Calculated properties

Formula & Space group & Case & Functional & Result \\
\hline
wolframite-type scandium tantalate & P2/c, No. 13 & uniaxially strained by -1.5% along [001] & SevenNet-l3i5 (machine-learned potential) & E$_{strain}$ 1.682 meV per atom; uniaxial stress (+ tensile, − compressive) -2.971 GPa \\
RuSi2 & Fm-3m & - & DFT (PBE) & atomic volume 15 Å3/atom \\
TiVGe$_{2}$ & Pmm2, No. 25 & [001]–[010] shear strain: +2.25% & DFT (PBEsol) & electronic density of states near the Fermi level (within about 0.2 eV) 0.671 states/eV per atom; Fermi velocity averaged over the Fermi surface 3.895 10⁵ m/s \\
RbKMg$_{2}$F$_{6}$ & Fm$\bar{3}$m, No. 225 & - & vdW-DF2 & bulk modulus K 69 GPa \\
Ca$_{3}$BiPO$_{7}$ & I4mm, No. 107 & - & DFT (PBE) & formation enthalpy -2.1 eV/atom \\
scheelite calcium tungsten oxide & - & - & revPBE & calculated energy band gap 4.0 eV \\
hexagonal Ni2In & P63/mmc & at 6 GPa & DFT (PBE) & relative change in volume ΔV/V$_{0}$ -3.938 % \\
Al$_{2}$PAs & P3m1, No. 156 & -1% biaxial strain parallel to (0001) & DFT-LDA & cell length a 3.872 Å; c-axis length 19.26 Å; theoretical density 3.185 g/cm^3; mean nearest-neighbour (NN) spacing 2.370 Å; d$_{min}$(Al–first shell) 2.352 Å; distance from aluminum to the furthest atom in its first coordination sphere 2.431 Å \\